Computed values

NdTm3S6 [P21/m] by HSE06 (remark: 4f levels left out) → computed band gap 1.79 eV
Sc2TaC3 [P-3m1] by r2SCAN → density 7.06 g/cm³, energy above competing phases 115 meV/atom, cohesive energy 7.11 eV/atom, states at Fermi level 0.39 per eV per atom
B₅C₆N₅ [Cm], hydrogen at an interstitial site (Hᵢ) by r²SCAN+rVV10, against HSE06's band edges → defect's donor level, below the conduction-band bottom 0.54 eV, defect's acceptor level, above the valence-band top 1.07 eV, defect's deepest level, from the nearer band edge 0.54 eV, formation energy of interstitial H⁺ at the valence-band top 1.29 eV
Te₂S (100) surface [C2] by r²SCAN+rVV10 → surface energy 0.26 J/m²
Pd8Zr12N9 [R-3] by r2SCAN → formation energy -1.37 eV per atom
Th₂Cu₃Ag (101̄1) surface [P6/mmm] by r2SCAN → surface energy 1.34 J/m²
NiTiF₈ [P4̄2₁m] by HSE06 → computed band gap 3.42 eV
NaBC [P6₃/mmc] by r2SCAN → bulk modulus 144 GPa
InSn2Bi [I-42d] by r²SCAN+rVV10 → volume 37.0 Å³ per atom
Ti₂CN [P4/nmm] by r2SCAN → bulk modulus 281 GPa
CaNiSi₂O₆ clinopyroxene by HSE06 → computed band gap 5.98 eV
CuAlSi₂As₄ (100) surface [I4̄] by r2SCAN → surface energy 0.93 J/m²
ZrPdAu₂ (201) surface [Pmmn] by r2SCAN → surface energy 1.35 J/m²
KPb2BiSe2S2 [R-3m] by r2SCAN → volume 28.9 Å³ per atom
La₁₅AgO₂₄ [I4/m] by HSE06 → computed least direct gap 2.57 eV, computed band gap with spin-orbit coupling 2.55 eV
La₂ZnNiO₆ [P2₁/c], neutral oxygen-site vacancy (V(O)) by r²SCAN+U → change of the net moment by a vacancy 2 μB
Ba₇Ca₁₆BeBr₄₈ [Cm] by r²SCAN0 → magnetic moment 0.00 μB per atom
Th5Ag2Bi [I4/mcm], neutral Bi vacancy by r2SCAN → change of the net moment by a vacancy 0.00 μB
CaTa8O18F6 [Pmmm] by r2SCAN → magnetic moment 0.00 μB per atom
WIr (001) surface [P2/m] by r2SCAN (remark: on (001), next to Ir) → barrier to splitting gaseous H2O in r2SCAN 0.90 eV, barrier to splitting adsorbed H2O in r2SCAN 1.28 eV, transition-state energy for splitting H2O in r2SCAN 0.9 eV, energy of H2O's fragments side by side in r2SCAN 0.29 eV
Ag₂₀Bi₃RuF₃₂ [I4̄2m] by r2SCAN → computed band gap 0.60 eV
YGa₂ [P6/mmm] by r2SCAN → bulk modulus 82 GPa
RbCuGaAlS₄ [C2/c], phosphorus substitutional on sulfur (P(S)) by r2SCAN → room-temperature width of the acceptor's emission band 0.33 eV
RuSn4Te2 [P-3m1] by r2SCAN → volume 28.8 Å³ per atom
Zr₄CuC₂ [P6₃/mmc] by r2SCAN → density 6.49 g/cm³, energy above competing phases 133 meV/atom, cohesive energy 6.53 eV/atom, states at Fermi level 0.88 per eV per atom
CuScS₂ [P3m1], neutral sulfur-site vacancy (V(S)) by r2SCAN → change of the net moment by a vacancy 0.00 μB
Na3Mg4Au3Sb2O12 [C2/m] by r2SCAN → formation energy -1.89 eV per atom
Cs₂BaO₂ [R3̄m], ion: O, by: vacancy, directions: 1 by a learned potential (on structures that it relaxed and DFT didn't) → migration barrier for O by vacancies along the easiest path, by a learned potential 0.45 eV
BaLaCuThS5 [Fmmm] by r2SCAN → volume 23.4 Å³ per atom
ScGaAl₂O₆ [Pna2₁] by HSE06 → computed band gap 6.02 eV
Sr₃As₈Te₃ [P2₁/m] by r²SCAN+rVV10 → bulk modulus 33 GPa
Th₄Fe₄AlSi₃ (001) surface [P4mm] by r2SCAN → surface energy 0.59 J/m²